DFT results

Cu2Au2Ag (space group C2/c), +1.5% biaxial strain in the (001) plane, other dimensions held | DFT (PBEsol) | density of states within about 0.2 eV of the Fermi level: 0.283 states/eV per atom | energy relative to the unstrained cell: 6.865 meV/atom | mean in-plane stress, positive in tension: 4.715 GPa
AlCrMnW (space group F-43m, cubic) | AM05+SOC | density of states within about 0.2 eV of the Fermi level: 0.833 states/eV per atom | largest spin moment on one atom: 1.222 μB | largest orbital moment on one atom, in size: 0.028 μB
TiTaSi2 (space group Pmn21, orthorhombic), keeping the ZrTiSi2 lattice | LAK | density of states within about 0.2 eV of the Fermi level: 0.519 states/eV per atom
Sn3Mo2Si (space group Fmm2, orthorhombic) | HSEsol | density of states within about 0.2 eV of the Fermi level: 0.248 states/eV per atom
Hf2NbSiC4 (space group P3m1, trigonal) | optB88-vdW | density of states within about 0.2 eV of the Fermi level: 0.421 states/eV per atom
Y2Cu2GeSn (space group P3m1, trigonal) | SCAN | density of states within about 0.2 eV of the Fermi level: 0.155 states/eV per atom
Ti3Ir2Ga3 (space group P-62m) | DFT (r2SCAN) | density of states within about 0.2 eV of the Fermi level: 0.319 states/eV per atom
Al3Ni5 (space group Cmmm, orthorhombic), biaxial ε∥ = +1%, (010) plane | optB88-vdW | density of states within about 0.2 eV of the Fermi level: 0.492 states/eV per atom | energy relative to the unstrained cell: 1.591 meV/atom | mean in-plane stress, positive in tension: 2.125 GPa
ZrGeSb (space group P4/nmm), +1% uniaxial strain along [001] | DFT (r2SCAN) | density of states within about 0.2 eV of the Fermi level: 0.321 states/eV per atom | energy relative to the unstrained cell: 1.297 meV/atom | uniaxial stress, positive in tension: 1.871 GPa
MoHfS3Te (space group P3m1, trigonal) | DFT (LDA) | density of states within about 0.2 eV of the Fermi level: 0.324 states/eV per atom
TaHfC2 (space group R-3m, rhombohedral) | DFT (r2SCAN) | density of states within about 0.2 eV of the Fermi level: 0.265 states/eV per atom | mean Fermi velocity: 7.840 10⁵ m/s | Drude plasma energy (mean over directions): 6.430 eV | Drude plasma energy (in the basal plane): 6.350 eV | Drude plasma energy (along c): 6.587 eV | resistivity times mean free path, ρλ (mean over directions): 10.24 10⁻¹⁶ Ω m²
NbZrC (space group P-62m, hexagonal) | rev-vdW-DF2 | density of states within about 0.2 eV of the Fermi level: 0.800 states/eV per atom
IrV2Ti (space group F-43m, cubic) | DFT (PBEsol) | density of states within about 0.2 eV of the Fermi level: 0.714 states/eV per atom | mean Fermi velocity: 3.808 10⁵ m/s | shear modulus (Hill average): 88.43 GPa | Young's modulus (Hill average): 235.3 GPa | elastic constant C11: 384.5 GPa | elastic constant C12: 155.1 GPa
Fe7Al2 (space group P-3m1) | OFR2 | density of states within about 0.2 eV of the Fermi level: 0.703 states/eV per atom | spin polarisation near the Fermi level: -17.57 % | largest spin moment on one atom: 2.358 μB
SiSe2F5 (space group C2/m, monoclinic), +0.75% [100]/[010] shear strain | v2-sregTM | density of states within about 0.2 eV of the Fermi level: 0.116 states/eV per atom
IrRh2 (space group Immm, orthorhombic) | DFT (r2SCAN) | density of states within about 0.2 eV of the Fermi level: 1.068 states/eV per atom | mean Fermi velocity: 5.078 10⁵ m/s | shear modulus (Hill average): 186.9 GPa | Young's modulus (Hill average): 468.1 GPa | Poisson's ratio (Hill average): 0.252 | longitudinal speed of sound in a polycrystal: 5.972 km/s